Simulation summary

Within HSE06//r²SCAN+rVV10, the removal of one surface atom as AsH3(g) on initially bare GaAs(110), after adsorbing 3.0 H per nm² (1.35 nm² cell) (remark: not checked against measurements; an upper bound) is found to have a ΔE$_{rem}$ (minimum over sites found, any ligands supplied by the surface) of 2.34 eV.
Within HSE06//r²SCAN+rVV10, the removal of one surface atom as GeCl(g) on Ge(111), with one Cl on each top Ge atom, after adsorbing 0.8 O per nm² (1.25 nm² cell) (remark: not checked against measurements; a rebuilt layer, which a real surface needn't reach; an upper bound) is found to have a ΔE$_{rem}$ (minimum over sites found, any ligands supplied by the surface) of 3.28 eV.
The removal of one surface atom as ZrF4(g) on hydroxylated monoclinic ZrO$_{2}$(001) with 7.5 μ-OH per nm², after adsorbing 5.6 HF/nm² (surface unit cell of 1.07 nm²) was studied in rev-vdW-DF2//r²SCAN+rVV10 (remark: not checked against measurements; a lower structure may exist; a rebuilt layer, which a real surface needn't reach; an upper bound), where its ΔE$_{rem}$ (minimum over sites found, any ligands supplied by the surface) equals 5.85 eV.
The removal of one surface atom as CO(g) on diamond(100)-(2×1), with one H on each dimer atom, after adsorbing 2.0 O per nm² (1.01 nm² cell) was studied in RPBE//r²SCAN+rVV10 (remark: not checked against measurements; a rebuilt layer, which a real surface needn't reach; an upper bound), where its ΔE$_{rem}$ (minimum over sites found, any ligands supplied by the surface) equals 2.59 eV.
The removal of one surface atom as GeCl4(g) on initially clean rutile GeO$_{2}$(110) with 3.7 O atoms per nm² each replaced by 2 Cl atoms (surface unit cell of 1.07 nm²) was studied in rev-vdW-DF2//r²SCAN+rVV10 (remark: not checked against measurements; an upper bound; sensitive to the slab's thickness), where its ΔE$_{rem}$ (minimum over sites found, any ligands supplied by the surface) equals 1.07 eV.
The removal of one surface atom as SrF2(g) on initially bare SrO-terminated tetragonal SrTiO$_{3}$(001) surface with 2 F in place of each of 5.0 O per nm² (surface unit cell of 1.21 nm²) was studied in HSE06//r²SCAN+rVV10 (remark: not checked against measurements; a rebuilt layer, which a real surface needn't reach; an upper bound), where its ΔE$_{rem}$ (minimum over sites found, any ligands supplied by the surface) equals 4.40 eV.
Within RPBE//r²SCAN+rVV10, the removal of one surface atom as ZrF(g) on F-covered ZrN(100) at a coverage of 14.3 F atoms/nm², starting from the clean surface (surface unit cell of 0.84 nm²) (remark: not checked against measurements; a rebuilt layer, which a real surface needn't reach; an upper bound; the slab may be too thin) is found to have a ΔE$_{rem}$ (minimum over sites found, any ligands supplied by the surface) of 7.14 eV.
Within r²SCAN+rVV10, the removal of one surface atom as AuI(g) on initially unpassivated gold (100) surface with iodine adsorbed to an areal density of 5.9 atoms/nm² (surface unit cell of 1.34 nm²) (remark: not checked against measurements; an upper bound) is found to have a ΔE$_{rem}$ (minimum over sites found, any ligands supplied by the surface) of 3.67 eV.
The removal of one surface atom as SiCl2(g) on initially unpassivated silicon (111), 2×2 adatom model with rest atoms, after adsorbing 2.6 chlorine atoms per nm² (surface unit cell of 1.53 nm²) was studied in RPBE//r²SCAN+rVV10 (remark: not checked against measurements; a rebuilt layer, which a real surface needn't reach; an upper bound), where its ΔE$_{rem}$ (minimum over sites found, any ligands supplied by the surface) equals 3.67 eV.
Within RPBE//r²SCAN+rVV10, the removal of one surface atom as GaCl3(g) on (0001)-oriented GaN with OH (θ = 0.75) and H$_{2}$O (θ = 0.25) on separate top Ga atoms, after Cl-for-OH substitution at an areal density of 8.6 × 10¹⁴ cm⁻² (surface unit cell of 1.05 nm²) (remark: not checked against measurements; a rebuilt layer, which a real surface needn't reach; an upper bound; the polar slab has an unscreened field; the starting surface has a lower form) is found to have a ΔE$_{rem}$ (minimum over sites found, any ligands supplied by the surface) of 1.56 eV.
Within HSE06//r²SCAN+rVV10, the removal of one surface atom as AlF3(g) on AlN(0001) with F at three quarters of a monolayer relative to top Al, after HF adsorption of 2.0 per nm² (surface unit cell of 1.00 nm²) (remark: not checked against measurements; a rebuilt layer, which a real surface needn't reach; an upper bound; the polar slab has an unscreened field) is found to have a ΔE$_{rem}$ (minimum over sites found, any ligands supplied by the surface) of 4.51 eV.
Within rev-vdW-DF2//r²SCAN+rVV10, the removal of one surface atom as TaCl5(g) on initially unpassivated tantalum (110) surface with chlorine adsorbed to an areal density of 6.5 atoms/nm² (surface unit cell of 0.92 nm²) (remark: not checked against measurements; an upper bound) is found to have a ΔE$_{rem}$ (minimum over sites found, any ligands supplied by the surface) of 9.56 eV.